First-principles data

compound & space group & system & theory & remark & mean phonon-defect scattering rate from the force-constant change alone (2 THz) [ns⁻¹] & mean phonon-defect scattering rate from the force-constant change alone (3 THz) [ns⁻¹] & mean phonon-defect scattering rate from the force-constant change alone (4 THz) [ns⁻¹] & mean phonon-defect scattering rate from the force-constant change alone (6 THz) [ns⁻¹] & mean phonon-defect scattering rate from the force-constant change alone (8 THz) [ns⁻¹] & mean phonon-defect scattering rate from the force-constant change alone (12 THz) [ns⁻¹] \\
\hline
3C-SiC & F-43m & Li on Si's site, charge -1, 2 unpaired electrons, no free-carrier scattering, 1e20 defects/cm³ & HSE06 (partly with r²SCAN force constants) + T-matrix and Boltzmann transport & the same calculation in r2SCAN missed its lab check on dopants that give free carriers; the defect's scattering is probably a little low; leaves out scattering by the defect's spin or reorientation; rough, as its electronic state depends on the k-points & 0.48 & 2.8 & 12 & 240 & 130 & 120 \\